First-principles data

According to rSCAN, the (100) surface plane of Sr2ZnNAs (space group P21/m) (19.5-Å-thick slab) has a theoretical smallest valence-to-conduction band gap at the same k-point of 0.762 eV.